crystal	theory	remark	activation energy from the adsorbed reactant [eV]	transition-state energy referenced to the vapor-phase reactant [eV]
BH2Cl* → BH2* + Cl* on Mo(111)	r2SCAN+rVV10//rev-vdW-DF2	the same calculation in rev-vdW-DF2 missed its lab check	0.02	-2.79
CH2CO* → CH2* + CO* on Si-terminated RhSi(011) (MnP type, lattice parameters b < a < c)	optB88-vdW//rev-vdW-DF2	the same calculation in rev-vdW-DF2 missed its lab check	0.85	-0.78